DFT results

With DD-PBE0 on HSE06 geometries, we obtain for Na substituting for Zn complexed with Cu substituting for Zn in zincite (ZnO) (charge 0, spin 1, about Cs symmetry, nucleus: Cu with 4 O at 1.84 to 1.93 Å, part of the defect and with the most spin) (remark: transition-metal guests' couplings missed their lab check; much of the isotropic part may be the PAW potential's error; the orbital term is left out, and may be large) a ⁶³Cu isotropic hyperfine constant of -266 MHz.
Calculations on the Cu interstitial complexed with Ba substituting for Hf in monoclinic HfO$_2$ in P2$_1$/c (charge +1, spin 1, about C1 symmetry, nucleus: Cu with 4 O at 1.90 to 1.93 Å and 2 Hf at 2.55 to 2.56 Å, part of the defect and with the most spin) with HSE (remark: transition-metal guests' couplings missed their lab check; much of the isotropic part may be the PAW potential's error; the orbital term is left out, and may be large) yield a ⁶³Cu isotropic hyperfine constant of -189 MHz.